LAK + Landauer transport gives Al at the Σ3 (111)[1-10] STGB in bcc Mo (taking the place of molybdenum atoms, 1.45 solute atoms per square nanometre) (remark: the same calculation in r2SCAN missed its lab check on pure metals' clean boundaries; may not be converged) a specific resistance added to the clean boundary's of 0.058 fΩ m², a specific resistance of 0.865 fΩ m², a mean electron reflection probability of 50.1 % and a Landauer conductance per area of 0.5794 ×10¹⁵ S/m². r2SCAN + Landauer transport gives F at the symmetric (11-21)[1-100] tilt GB in Ru (hcp) (taking the place of ruthenium atoms, 2.39 solute atoms per square nanometre) (remark: this method missed its lab check on pure metals' clean boundaries; the solute changed the boundary's structure) a specific resistance added to the clean boundary's of 0.211 fΩ m², a specific resistance of 0.606 fΩ m², a mean electron reflection probability of 48.7 % and a Landauer conductance per area of 0.8035 ×10¹⁵ S/m². PBEsol + Landauer transport gives Ti solute at the fcc Rh Σ3 (111)[1-10] STGB (coherent twin) (taking the place of rhodium atoms, 3.2 solute atoms per square nanometre) (remark: the same calculation in r2SCAN missed its lab check on pure metals' clean boundaries; may not be converged) a specific resistance added to the clean boundary's of 0.177 fΩ m², a specific resistance of 0.255 fΩ m², a mean electron reflection probability of 36.0 % and a Landauer conductance per area of 1.409 ×10¹⁵ S/m². r2SCAN + Landauer transport predicts that P solute at the fcc Ir Σ3 (111)[1-10] STGB (coherent twin) (taking the place of iridium atoms, 1.3 solute atoms per square nanometre) (remark: this method missed its lab check on pure metals' clean boundaries; may not be converged) has a specific resistance added to the clean boundary's of 0.115 fΩ m², a specific resistance of 0.213 fΩ m², a mean electron reflection probability of 28.7 % and a Landauer conductance per area of 1.349 ×10¹⁵ S/m². LDA + Landauer transport gives manganese at the Σ5 [001](310) symmetrical tilt grain boundary in fcc copper (taking the place of copper atoms, 1.24 solute atoms per square nanometre) (remark: the same calculation in r2SCAN missed its lab check on pure metals' clean boundaries; the functionals differ widely on the added resistance; what a magnetic solute adds depends strongly on the functional; may not be converged) a specific resistance added to the clean boundary's of 0.036 fΩ m², a specific resistance of 0.184 fΩ m², a mean electron reflection probability of 17.4 % and a Landauer conductance per area of 0.9473 ×10¹⁵ S/m². LAK + Landauer transport gives an interstitial C atom at the asymmetrical (3 -4 0)/(2 -11 10) boundary of a Σ75 (52.2°) bicrystal of CsCl-type NiAl (MLIP stability rank 35/108 (rank 1 most stable), solute coverage 0.81 atoms/nm²) (remark: the same calculation in r2SCAN missed its lab check on pure metals' clean boundaries; may depend on the cell's size; may not be converged) a specific resistance added to the clean boundary's of 0.092 fΩ m², a specific resistance of 0.870 fΩ m², a mean electron reflection probability (incident from the (3 -4 0) grain) of 47.0 %, a mean electron reflection probability (incident from the (2 -11 10) grain) of 47.6 % and a Landauer conductance per area of 0.5430 ×10¹⁵ S/m². PBEsol + Landauer transport gives interstitial B at the Σ5 (210)[001] symmetric tilt grain boundary in CsCl-type RuAl (0.84 solute atoms per nm²) (remark: the same calculation in r2SCAN missed its lab check on pure metals' clean boundaries; may not be converged) a specific resistance added to the clean boundary's of 0.11 fΩ m², a specific resistance of 1.81 fΩ m², a mean electron reflection probability of 70.8 % and a Landauer conductance per area of 0.3904 ×10¹⁵ S/m². r2SCAN + Landauer transport predicts that S on Ti sites of the (131) twin boundary in the C54 polymorph of TiSi2 (1.37 solute atoms nm⁻², cell setting with a shortest and c longest) (remark: this method missed its lab check on pure metals' clean boundaries; may not be converged) has a specific resistance added to the clean boundary's of -0.050 fΩ m², a specific resistance of 1.89 fΩ m², a mean electron reflection probability of 54.1 % and a Landauer conductance per area of 0.2864 ×10¹⁵ S/m².